Formula & Space group & System & Method & Remark & Result \\
\hline
Hf$_{0.5}$Zr$_{0.5}$O$_2$ (polar orthorhombic Pca2₁) doped with Al on 18.8% of the cation sublattice and charge-balanced by vacancies on 4.69% of O sites & - & no applied stress, one SQS realization with cell contents Hf$_{13}$Zr$_{13}$Al$_6$O$_{61}$ & r2SCAN+rVV10 & not checked against measurements & mean optical permittivity 4.55 \\
cerium-doped HfO$_2$, monoclinic P21/c polymorph, 12.5% cation-site doping & - & no applied stress, one SQS realization with cell contents Hf$_{28}$Ce$_4$O$_{64}$ & LDA & not checked against measurements & mean optical permittivity 5.29 \\
amorphous ZrO$_2$/amorphous SiO$_2$ heterostructure & - & mean line of the regular Si atoms inside the amorphous SiO2 in a stack & PBEsol ΔSCF on HSE06 geometries & one small model of the interface & core-level Si 2p binding energy (from the valence band maximum of amorphous ZrO2, calibrated to one measured line) 100.92 eV \\
CCCHCHCCO/Mo(111) adsorption system & - & - & RPBE//rev-vdW-DF2 & the same calculation in rev-vdW-DF2 missed its lab check & formation energy (against CH4(g), H2O(g) and H2(g)) 6.85 eV \\
isolated neutral Cd–Cs atom pair & - & lowest unrestricted SCF solution located & scalar-relativistic MP2 & unlike r2SCAN's & net number of unpaired spins (0.5 Å apart) 1; net number of unpaired spins (0.7 Å apart) 1 \\
a-In–Ga–Zn–O with cation ratio In:Ga:Zn = 1:2:1 & - & O atom (bonded to 1 In and 2 Ga; 2.97 Å from the defect) at an O vacancy (charge 0; the missing O was bonded to 1 In and 2 Ga; nearest metals Ga at 1.4 Å, In at 1.7 Å, Ga at 2.9 Å, Zn at 3.3 Å and Ga at 3.4 Å) & r2SCAN & not checked against measurements; a learned potential made the glass; with the core hole its sign may differ & initial-state O 1s binding-energy shift (relative to its element's mean in the defect-free film) -0.10 eV; initial-state O 1s binding-energy shift (relative to the same atom without the defect) -0.04 eV \\
Si dangling bond (backed by two Si and one O) with P in place of the Si near the interface of La-doped HfO2/SiO2 on Si(001) & - & d = 0.4 Å into Si, interface 4: lower Si(001)/SiO$_2$ & HSE06 & one site in one model & net spin moment (charge state -2) 0.00 μB; length of the P atom's shortest bond, to Si (charge state -2) 2.213 Å; intrinsic atomic orbital (IAO) charge of the P atom (charge state -2) -0.46 e \\
rhombohedral VI3 & R-3 & - & rev-vdW-DF2 & not checked against measurements; open d shells are described poorly without a U & energy of formation (from solid V and I₂ gas) -0.79 eV per atom \\